At the HSE06 level, the Ge<sub>Ga</sub>-Zn<sub>Ga</sub> complex in β-Ga<sub>2</sub>O<sub>3</sub> (charge +1, spin 1/2, on the Ga site with 4 O at a mean 1.84 Å and the Ga site with 4 O at a mean 1.84 Å, about C1 symmetry, nucleus: Ga with 4 O at 1.81 to 1.91 Å, 1.91 Å from the atom with the most spin) shows an e²qQ/h for ⁶⁹Ga of 30.0 MHz, a η<sub>EFG</sub> of 0.74, a ∫(ρ↑ − ρ↓) dV over the atom's Voronoi cell of -0.006 electrons, a s-projected spin magnetization within the atom's PAW sphere of -0.004 electrons, a spin-up minus spin-down p occupation in the atom's PAW sphere of -0.008 electrons and a N<sub>d</sub>↑ − N<sub>d</sub>↓ in the atom's PAW sphere of 0.004 electrons.